crystal & method & reaction energy ΔE_r with CF• [eV] \\
\hline
isolated F2(HO)Si–OSiH3 molecule & MP2 (Psi4) & -1.825 \\